Simulation summary

SiGe in P3m1 | DFT-LDA | elastic Debye temperature: 468.7 K
Al3InPAs3 in P3m1, #156 | PET-MAD-S 1.6 (machine-learned potential) | shear modulus (Hill average): 36.37 GPa | Young's modulus (Hill average): 92.55 GPa | elastic constant C11: 120.4 GPa | elastic constant C12: 47.94 GPa | elastic constant C13: 32.35 GPa | elastic constant C33: 144.1 GPa